Simulation summary

Calculations on AlInN$_6$Sc$_4$ [Cm] with PBEsol yield a hole conductivity effective mass (directional harmonic mean) of 0.327 mₑ and an enthalpy of mixing ΔH$_{mix}$ from the C2/m end members Sc$_2$InN$_3$ and Sc$_2$AlN$_3$ of 0.809 meV/atom.
With PBEsol+D3, we obtain for Al$_2$AsInP$_2$ [P3m1] a hole conductivity effective mass (directional harmonic mean) of 0.247 mₑ.